An O atom (neighbours Ga at 1.83 Å (which has 4 O), Zn at 1.89 Å (4 O), Zn at 2.05 Å (5 O)) in non-crystalline InGaZnO₄ (defect-free quenched configuration #6, spectral broadening 1 eV, measured ZnO peak used as the energy calibration standard) was studied in r²SCAN with a full core hole (remark: not checked against measurements; a learned potential made the glass), where its O K-edge absorption cross section at the 1st of 2 peaks equals 0.95 Mb and its absolute height of the 2nd of 2 peaks in the oxygen K-edge absorption spectrum equals 0.89 Mb.